aqueous etch step in which HF2⁻ breaks the Si-N bond of Si(NH2)2-NH in silicon nitride modeled as the ring cluster Si(NH2)2NH(SiH2NH)2, with 3 extra explicit water molecules and 1 M etchant, via an associative route; PBE0-D3(BJ)/SMD//B3LYP-D4 (remark: this method missed its lab check; the change with temperature is unreliable; ωB97M-V's Si-N barriers are far below those from measured etch rates); base-10 logarithm of the per-bond Eyring rate in s⁻¹ at 80 °C and an etchant concentration of 1 mol L⁻¹ 4.5
β-Ga2O3, Cr atom occupying a Ga lattice site, Ga site type: 4 × O at mean 1.84 Å, spin polarization 1 μB at q = +2 and 2 μB at q = +1, metastable minimum used for q = +1; HSE; (2+/+) level relative to the valence band maximum 1.06 eV; (2+/+) level's depth below the conduction band minimum 3.15 eV